Calculated properties

Task: estimate the HSE06 hybrid DFT result for a (101) slab of Mo4Ta5Hf (P4/mmm) (film thickness 12.6 Å).
Answer: work function 3.68 eV

Q: What does DFT (PBEsol) give for TaHfScO6 (P4_2nm) (remark: without LO-TO splitting)?
A: The highest zone-center phonon frequency is 821 cm-1.

Task: estimate the PET-OMat-S (machine-learned potential) result for a Cd_{Ga} center in Ga4Pt5Ba2 (Fmmm) (1/12 substitution).
Answer: substitution energy 0.79 eV

Task: estimate the MACE-MPA-0 (machine-learned potential) result for a Sn_{Pd} (q = 0) center (site 4 of 5) in SnPd14Sb (P4/mmm) (pure-element reservoirs, 32-atom supercell).
Answer: formation energy -2.12 eV

Task: estimate the MACE-MPA-0 (machine-learned potential) result for Ba3Pd2Ge4 (C2/m).
Answer: lowest optical phonon at the zone centre (negative if imaginary) 44.74 cm⁻¹

Task: estimate the r2SCAN meta-GGA result for a Ga_{Ir} (q = 0) center (site 3 of 3) in Ga3ZnIr4Ca2 (P-4m2) (pure-element reservoirs, 30-atom supercell) (remark: doubtful: it includes the strain energy of another functional's geometry).
Answer: formation energy 0.68 eV

Q: What does SevenNet-l3i5 (machine-learned potential) give for Mo2W3Nb (Imma)?
A: The shear modulus (Hill average) is 65.83 GPa, the Young's modulus (Hill average) is 182.6 GPa, the Poisson's ratio (Hill average) is 0.387, the longitudinal speed of sound in a polycrystal is 5.019 km/s, the transverse speed of sound in a polycrystal is 2.158 km/s and the elastic Debye temperature is 285.9 K.

Task: estimate the r2SCAN meta-GGA result for a Te_{Br} center (site 1 of 2) in Pb2TlKBr6 (R3) (1/18 substitution).
Answer: net spin moment of the cell 1 μB and largest spin moment on one atom 0.495 μB